First-principles data

According to r2SCAN on r2SCAN+rVV10 geometries, an O atom (in C2H4O2; bonded to C, and to Si of the surface) of reacted acetic acid (turned into C3H7O2 (with CH3 from the slab, on Si)) on amorphous SiO2 with 2.1 OSiMe3 and 2.1 OH per nm² (areal coverage of 0.69 per square nanometer) (remark: one small patch, and a learned potential made the glass; the surface is metastable, as it has a lower form; other products may be lower) has a ground-state Bader charge of O of -1.41 e, a final-state Bader charge of O, including the core-hole charge of -0.80 e and a screening electrons gained by the adsorbate with the core hole (Bader count, which overstates charge transfer) of 0.31.